- In3GaAl3N7 [Cm, no. 8]: r²SCAN volume 12.6 Å³/atom